First-principles data

1. an isolated pair of neutral H and Ba atoms, lowest electronic state found, classical scattering by the repulsive part of the potential, by centre-of-mass energy: scalar-relativistic Hartree-Fock (remark: not checked against measurements) diffusion cross section at 100 eV 1.44 Å², diffusion cross section at 300 eV 0.638 Å², diffusion cross section at 1000 eV 0.226 Å², diffusion cross section at 3000 eV 0.0731 Å²